Simulation summary

Crystal	Symmetry	Case	Theory	Surface energy [J m-2]
(10-13)-oriented GeSb<sub>4</sub>Se<sub>4</sub> surface	P-3m1, #164	-	r2SCAN+rVV10	0.47
(123)-oriented Ta<sub>6</sub>Mo<sub>5</sub>Mn surface	Immm, #71	-	DFT-r2SCAN	2.81
(001)-oriented MnIr<sub>2</sub> surface	Cmcm, #63	-	DFT-r2SCAN	2.05
(110)-oriented LiCuIn<sub>2</sub>Se<sub>4</sub> surface	I-4, #82	-	DFT-r2SCAN	0.79
(102)-oriented Cu<sub>2</sub>InGaTe<sub>4</sub> surface	I-4, #82	-	r2SCAN+rVV10	0.52
(001)-oriented ThCr2Si2-type ScCo<sub>2</sub>Si<sub>2</sub> surface	-	non-spin-polarized	DFT-r2SCAN	1.87
(110)-oriented Ga<sub>2</sub>AlN<sub>3</sub> surface	Cmc2<sub>1</sub>, #36	-	DFT-r2SCAN	2.11
(20-21)-oriented Fe<sub>6</sub>Si<sub>2</sub>B surface	P-62m, #189	-	DFT-r2SCAN	2.26
(100)-oriented Nb<sub>3</sub>Ir surface	Pm-3n, #223	-	DFT-r2SCAN	2.76
(111)-oriented MgPt<sub>2</sub>Si<sub>2</sub> surface	P4/nmm, #129	-	DFT-r2SCAN	0.95
(201)-oriented SrCaTi<sub>2</sub>O<sub>6</sub> surface	Cmcm, #63	-	DFT-r2SCAN	1.22
(11-20)-oriented Mg<sub>4</sub>Rh<sub>3</sub>Ag surface	R-3m, #166	-	DFT-r2SCAN	1.51